First-principles data

crystal	space group	system	theory	remark	WF [eV]
PdPtCo2(110) slab	Pmmm, #47	6.5 Å film	DFT-PBEsol	-	5.1
SiSSe	-	Bi_Se center in a sheet, 1 in 12	DFT-PBE	doubtful	4.9
Cu	-	(001)-cut slab, about 11 Å thick, with Pt for the outermost Cu	DFT-PBE	-	5.6
TaNbP4	Cm	(010) surface, 4.9 Å film	DFT-PBE	-	4.5